First-principles data

Q: What does PW91 give for LiCuCl2 (R-3m, No. 166) (external pressure of 6 GPa)?
A: The electron effective mass m* is 0.40 m₀.

Q: What does DFT (PBEsol) give for RhCo (R-3m, No. 166) (-1% biaxial strain parallel to (11-20))?
A: The length of lattice vector c is 24.65 angstrom, the density is 11.21 g/cm^3, the ⟨d_NN⟩ is 2.466 angstrom, the smallest first-neighbour distance of cobalt is 2.390 angstrom, the distance from Co to its farthest first-shell neighbor is 2.618 angstrom and the strain component in the direction normal to (11-20) is 0.668 %.

Task: estimate the DFT (PBE) result for InGa2NAs2 (P3m1, No. 156).
Answer: average volume per atom 21.3 Å^3/atom

Q: What does DFT (PBE) give for Sc3Ru2 (P63/m)?
A: The G_VRH is 30.83 GPa, the VRH Young's modulus is 84.11 GPa, the elastic stiffness constant C11 is 132.4 GPa, the elastic stiffness constant C12 is 79.84 GPa, the elastic stiffness constant C13 is 81.15 GPa and the elastic stiffness constant C33 is 192.8 GPa.

Q: What does PET-OMat-S+D3(BJ) (machine-learned potential) give for Sc4GaAl2N7 (R3m, No. 160)?
A: The formation energy per atom is -1.59 eV per atom.

Q: What does DFT (PBE) give for a two-dimensional crystal of InGaS3?
A: The calculated E_g (direct) is 0.928 eV.

Q: What does DFT-LDA give for PbSnSeTe (P4/mmm, No. 123) (uniaxial [100] strain of +3%, laterally clamped)?
A: The calculated E_gap is 0.00 eV.

Q: What does HSE03 give for a two-dimensional crystal of WMoSe4 (+4% in-plane biaxial strain)?
A: The ionization potential (IP) is 5.62 eV.